DFT results

Compound	Space group	Functional	Result
Ta2NbRu3	No. 51	DFT (r2SCAN)	mass per unit volume 13.33 g/cc; formation energy ΔEcp relative to the most competing phases 47 meV per atom; cohesive energy Ec 7.22 eV atom⁻¹; total density of states (TDOS) at EF 0.51 per eV per atom
Ti3GeN	No. 63	DFT (r2SCAN)	bulk modulus B 180 GPa
Mn2Pd5Cu	No. 139	DFT (r2SCAN)	crystal elongation from the Wulff construction 1.01; flatness of the equilibrium crystal shape 1; weighted surface energy γ̄ (Wulff shape) 1.60 J/m²; nanoparticle formation energy (size 5 nm) -0.170 eV atom⁻¹; ECS sphericity 0.94
Zr2Ti3Si4	No. 14	DFT (r2SCAN)	enthalpy of formation -0.96 eV atom⁻¹
DyMn2Si2(001) surface	No. 139	RPBE	nitrogen adsorption energy calculated with the RPBE functional -1.11 eV
Ti6CN	No. 5	DFT (r2SCAN)	calculated band-gap energy 0.00 eV
Y3Si2(221) surface	No. 127	DFT (r2SCAN)	work function φ 3.33 eV
Y2FeCrO6(111) surface	No. 14	the study of adsorption in HSE06 (starting from r²SCAN's structures)	ΔE_ads(H2O) at the HSE06 level -1.05 eV